r²SCAN with semicore states predicts that a Zn atom (bonded to 4 O at 1.87 to 2.04 Å) in amorphous InGaZnO4 (cooled at 3 K/ps) (defect-free, quenched sample 3) (remark: such values missed their lab check; a learned potential made the glass) has a ⁶⁷Zn quadrupole coupling constant (C_Q) of -28.4 MHz.